Simulation summary

Compound & System & Theory & Remark & Result \\
\hline
the aqueous cleavage of the Si-O bond of Si(OH)2F-OSi(OH)3 (a cluster model of SiO2) by water (helped by ethylenediamine) & 3 further explicit waters, etchant at 1 mol/L, associative path & PBE0-D3(BJ)/SMD//B3LYP-D4 & this method missed its lab check & reactant-complex free energy at 25 °C, referenced to the free reactants -33.1 kJ/mol; Gibbs free energy of the first transition state (Si-O bond formation and H transfer) relative to the separated reactants at 25 °C 11.0 kJ/mol; Gibbs free energy of the intermediate (adduct) relative to the separated reactants at 25 °C -14.7 kJ/mol; free energy of the second transition state (Si–O bond breaking and hydrogen transfer) with respect to the isolated reactants at 25 °C 20.4 kJ/mol; product-complex free energy at 25 °C, referenced to the free reactants -16.5 kJ/mol \\
aqueous reaction of water with the SiGe model cluster Ge(OH)$_2$F-SiH$_3$ that breaks the Ge–Si bond & 3 further explicit waters, in pure water, associative path & r²SCAN-D4/SMD//B3LYP-D4 & this method missed its lab check & reactant-complex free energy at 25 °C, referenced to the free reactants 10.4 kJ/mol; first transition-state Gibbs energy referenced to infinitely separated reactants (germanium–oxygen bond formation and 2 hydrogen transfers, 25 °C) 39.6 kJ/mol; ΔG(INT1, adduct) at 25 °C relative to separated reactants 38.6 kJ/mol; relative free energy of the bond-cleaved second intermediate bearing a new group on its center (25 °C, sum of isolated reactants set to zero) 164.8 kJ/mol; ΔG(separated reactants → TS3) at 25 °C with 2 H transfers in TS3 171.6 kJ/mol; product-complex free energy at 25 °C, referenced to the free reactants 5.5 kJ/mol \\
cleavage of the Ti–O bond by aqueous F⁻ in the TiF$_3$-OTi(OH)$_3$ cluster model of TiO$_2$ & 3 further explicit waters, etchant at 1 mol/L, a path on which the metal first binds the new group & r²SCAN-D4/SMD//B3LYP-D4 & this method missed its lab check; includes the metal's uptake of water; the metal may hold too few waters; forms with a further bridge, which can be much lower, were left out & reactant-complex free energy at 25 °C, referenced to the free reactants -41.6 kJ/mol; Gibbs free energy of the first transition state (Ti-F bond formation and H transfer) relative to the separated reactants at 25 °C -15.3 kJ/mol; ΔG for forming the first intermediate, with the bond unbroken and a new non-water ligand on the metal, from the separate reactants at 25 °C -72.5 kJ/mol; ΔG(TS2, 3 H transfers) vs. separated reactants at 25 °C -33.3 kJ/mol; ΔG of the second intermediate vs. separated reactants (bond intact, new ligand other than H2O on the metal, 25 °C) -50.9 kJ/mol; TS3 free energy vs. free reactants (Ti-O bond rupture, 25 °C) -27.3 kJ/mol \\
the aqueous oxidation of the Si-Si bond of SiH(OH)2-SiH3 (a cluster model of silicon) by peracetic acid & 3 further explicit waters, etchant at 1 mol/L, multistep oxidation & PBE0-D3(BJ)/SMD//B3LYP-D4 & this method missed its lab check & reactant-complex free energy at 25 °C, referenced to the free reactants 13.7 kJ/mol; Gibbs free energy of the intermediate (adduct) relative to the separated reactants at 25 °C 64.0 kJ/mol; Gibbs free energy change from the separate reactants to transition state 2 (Si–O bond formation, Si–Si and O–O bond rupture, H transfer) at 25 °C 62.2 kJ/mol; product-complex free energy at 25 °C, referenced to the free reactants -522.3 kJ/mol \\
the aqueous cleavage of the Si-O bond of SiF3-OSi(OSiH3)3 (a cluster model of SiO2) by water & 3 further explicit waters, in pure water, associative path & ωB97M-V/C-PCM//B3LYP-D4 & this method missed its lab check & reactant-complex free energy at 25 °C, referenced to the free reactants 16.5 kJ/mol; ΔG of TS1 for Si-O bond formation at 25 °C with respect to the separate reactants 29.8 kJ/mol; ΔG(INT1, adduct) at 25 °C relative to separated reactants 6.0 kJ/mol; Gibbs free energy of the second transition state (H transfer) relative to the separated reactants at 25 °C 14.5 kJ/mol; G$_{rel}$ of intermediate 2 (adduct, 25 °C, reference: reactants at infinite separation) 13.8 kJ/mol; Gibbs free energy change at 25 °C from the isolated reactants to the third transition state (transfer of hydrogen) 31.2 kJ/mol \\
the aqueous cleavage of the Si-O bond of Si(OSiH3)2F-OSiH3 (a cluster model of SiO2) by water (helped by NH4⁺) & 3 further explicit waters, etchant at 1 mol/L, associative path & r²SCAN-D4/SMD//B3LYP-D4 & this method missed its lab check & reactant-complex free energy at 25 °C, referenced to the free reactants 34.5 kJ/mol; ΔG of TS1 for Si-O bond formation at 25 °C with respect to the separate reactants 56.4 kJ/mol; ΔG(INT1, adduct) at 25 °C relative to separated reactants 43.4 kJ/mol; G$_{rel}$ of intermediate 2 (adduct, 25 °C, reference: reactants at infinite separation) 56.7 kJ/mol; ΔG(separated reactants → adduct IM3) at 25 °C 60.3 kJ/mol; product-complex free energy at 25 °C, referenced to the free reactants 30.4 kJ/mol \\
the aqueous cleavage of the Si-F bond of Si(OSiH3)3-F (a cluster model of fluorinated SiO2) by OH⁻ & 3 further explicit waters, etchant at 1 mol/L, associative path & r²SCAN-D4/SMD//B3LYP-D4 & this method missed its lab check & reactant-complex free energy at 25 °C, referenced to the free reactants 32.4 kJ/mol; Gibbs free energy of the intermediate (adduct) relative to the separated reactants at 25 °C -23.7 kJ/mol; Gibbs free energy of TS2 (Si–F bond cleavage) relative to the separated reactants at 25 °C -16.8 kJ/mol; product-complex free energy at 25 °C, referenced to the free reactants -33.7 kJ/mol \\
Mo–O bond-breaking reaction of MoO$_2$(OH)-OMoO$_2$OH (MoO$_3$ cluster model) in water with NH$_2$OH as the O-nucleophile & 3 further explicit waters, etchant at 1 mol/L, a path on which the metal first binds the new group & ωB97M-V/SMD//B3LYP-D4 & this method missed its lab check; includes the metal's uptake of water; the metal may hold too few waters; forms with a further bridge, which can be much lower, were left out & reactant-complex free energy at 25 °C, referenced to the free reactants -24.3 kJ/mol; Gibbs free energy of the first transition state (Mo-O bond formation and H transfer) relative to the separated reactants at 25 °C -3.8 kJ/mol; Gibbs free energy of the intermediate (bond intact, new non-water ligand on the metal) relative to the separated reactants at 25 °C -10.5 kJ/mol; product-complex free energy at 25 °C, referenced to the free reactants 19.2 kJ/mol \\